Co(CO)3(NO) on p(2×2)-O/Ir(111), 0.25 ML O in fcc hollows (molecular adsorbate, areal density 0.98 nm⁻²) was studied in r2SCAN+rVV10 (remark: partly dissociated, with a bond stretched by over 18%; at best metastable, as a reacted form is lower in r2SCAN+rVV10), where its shortest Co(adsorbate)-Ir(surface) bond length equals 2.52 Å, its shortest C(adsorbate)-Ir(surface) bond length equals 2.11 Å, its shortest O(adsorbate)-Ir(surface) bond length equals 2.23 Å, its shortest N(adsorbate)-Ir(surface) bond length equals 1.95 Å, its largest change in d(Co–N) from the free to the adsorbed molecule equals 0.316 Å and its largest change in d(Co–C) from the free to the adsorbed molecule equals 0.138 Å.